Crystal; Symmetry; System; Theory; Result
CoRh₃Fe₂Ga₂; Fmmm; -; DFT (PBEsol); "average DOS within approximately ±0.4 eV of the Fermi level 0.771 states/eV per atom; electron spin polarization in an energy window around EF -53.36 %; arithmetic mean of the Voigt and Reuss shear moduli 84.90 GPa; E_VRH 225.0 GPa; ω_max(Γ) of the simulation cell 287.4 cm-1; max. atomic spin moment ms 3.022 μ_B"
Cu3C; R-3c; on the lattice of Ni3C; HSE06 hybrid DFT; average DOS within approximately ±0.4 eV of the Fermi level 0.362 states/eV per atom
BaSr₂Ca₃Mg₆; C2/m; -; DFT (PBEsol); "average DOS within approximately ±0.4 eV of the Fermi level 0.870 states/eV per atom; arithmetic mean of the Voigt and Reuss shear moduli 12.50 GPa; E_VRH 31.62 GPa; ω_max(Γ) of the simulation cell 186.6 cm-1; mixing energy relative to BaCaMg₂ and SrCaMg₂ in the P4/mmm structure 1.849 meV/atom; Poisson's ratio (Voigt–Reuss–Hill average) 0.264"
WRu₃O₈; Immm; -; r2SCAN meta-GGA; average DOS within approximately ±0.4 eV of the Fermi level 0.442 states/eV per atom
ZrWSn2Se4S4; P-1; -; BEEF-vdW; average DOS within approximately ±0.4 eV of the Fermi level 0.449 states/eV per atom
Ca₆MgCd₃In₂; I4mm; -; DFT (PBEsol); "average DOS within approximately ±0.4 eV of the Fermi level 0.593 states/eV per atom; arithmetic mean of the Voigt and Reuss shear moduli 25.89 GPa; E_VRH 62.26 GPa; elastic stiffness constant C11 76.06 GPa; elastic stiffness constant C12 3.49 GPa; elastic stiffness constant C13 25.19 GPa"
Ti₃Te₄S₂; P1; -; HSE06+D3(BJ); average DOS within approximately ±0.4 eV of the Fermi level 0.314 states/eV per atom
SrAgIBr5; P1; -; rev-vdW-DF2; average DOS within approximately ±0.4 eV of the Fermi level 0.320 states/eV per atom